Simulation summary

DFT (PBE) predicts that BaSrAl8 (Cmmm) (+0.8% uniaxial strain along [100]) has a minimum optical phonon frequency ω_min at the Γ point (imaginary modes negative) of 58.99 cm^-1.

PET-OMat-S (machine-learned potential) gives ScGaAl2N4 (P-42m) a minimum optical phonon frequency ω_min at the Γ point (imaginary modes negative) of 201.4 cm^-1.

MACE-MPA-0 (machine-learned potential) gives Mg3BIn (Pm-3m) a minimum optical phonon frequency ω_min at the Γ point (imaginary modes negative) of 77.72 cm^-1.

DFT (PBEsol) gives GeSi3 (P3m1) (-0.8% uniaxial strain along [0001]) a minimum optical phonon frequency ω_min at the Γ point (imaginary modes negative) of 77.16 cm^-1.

DFT (r2SCAN) predicts that Sc3AlN4 (I4/mmm) (+1% biaxial strain in the (001) plane) has a minimum optical phonon frequency ω_min at the Γ point (imaginary modes negative) of -149.5 cm^-1.

DFT (r2SCAN) predicts that Cu3TeS3Cl (R3m) has a minimum optical phonon frequency ω_min at the Γ point (imaginary modes negative) of 61.13 cm^-1.

DFT (PBEsol) predicts that O3-NaVO2 (+3% biaxial strain in the (001) plane) (remark: not the ground state) has a minimum optical phonon frequency ω_min at the Γ point (imaginary modes negative) of 180.3 cm^-1.

DFT (PBEsol) gives purple plague (AuAl2) (-0.5% uniaxial strain along [111]) a minimum optical phonon frequency ω_min at the Γ point (imaginary modes negative) of 229.0 cm^-1.

DFT (PBEsol) predicts that defect chalcopyrite HgAl2Se4 (I-4) (-1.5% biaxial strain in the (110) plane) has a minimum optical phonon frequency ω_min at the Γ point (imaginary modes negative) of 48.97 cm^-1, an average electronic part of the relative permittivity of 7.579 and a n_avg (long-wavelength limit, mean over directions) of 2.753.

MACE-MPA-0 (machine-learned potential) predicts that ZnSiO3 (R32) has a minimum optical phonon frequency ω_min at the Γ point (imaginary modes negative) of 72.81 cm^-1.

DFT (r2SCAN) predicts that Ga3Li (Pm-3m) (-2.4% biaxial strain in the (111) plane) has a minimum optical phonon frequency ω_min at the Γ point (imaginary modes negative) of 96.45 cm^-1.

PET-OMat-S (machine-learned potential) gives TiMoCo4 (F-43m) a minimum optical phonon frequency ω_min at the Γ point (imaginary modes negative) of -75.05 cm^-1.